HLE17 run on BaSrZnAsSb (Pm) finished: harmonic average of the effective mass of holes over crystal directions = 0.243 mₑ
TM run on MgCd5S2Te4 (P3m1) finished: harmonic average of the effective mass of holes over crystal directions = 0.285 mₑ